DFT results

diffusion of the pair of substitutional Al and a vacancy on Co sites along the Σ11 (113)[1-10] symmetric tilt grain boundary in fluorite CoSi2 / PBEsol (remark: not checked against measurements; the defect's lowest form includes an antisite, and might come apart) / segregation energy from the same defect in bulk CoSi2 (negative if bound): -1.79 eV